Calculated properties

crystal & space group & theory & remark & result \\
\hline
rhombohedral Fe-Mn-Al compound Fe$_{2}$Mn$_{2}$Al & R-3m & PET-OMat-S (machine-learned potential) & - & elastic constant C44 68.27 GPa; Poisson's ratio (Hill average) 0.281; longitudinal speed of sound in a polycrystal 5.996 km/s; transverse speed of sound in a polycrystal 3.307 km/s; elastic Debye temperature 483.2 K \\
trigonal MoPtS$_{3}$Te & P3m1 & HSE06 & doubtful: it includes the strain energy of another functional's geometry & formation energy -0.37 eV per atom \\